Calculated properties

vdW-DF-cx gives HfPtS₃Se₃Sn in P1 a direction-averaged hole mass mh (harmonic mean) of 0.514 m_0.

r²SCAN gives Ca₂Cu₄S₃Se in Cm a direction-averaged hole mass mh (harmonic mean) of 0.450 m_0, a frequency of the highest optical mode at Γ in the computed cell of 298.5 cm⁻¹ and an energy of mixing ΔE_mix (reference states: CaCu₂S₂ and CaCu₂Se₂, both in space group P-3m1) of 5.175 meV per atom.

LDA+U predicts that K4ZnNiSe4 in C2/m (remark: doubtful: the gap is so narrow that the bands may be inverted) has a direction-averaged hole mass mh (harmonic mean) of 0.614 m_0.

mBEEF predicts that K2TiTeO6 in Fm-3m (remark: doubtful) has a direction-averaged hole mass mh (harmonic mean) of 1.361 m_0.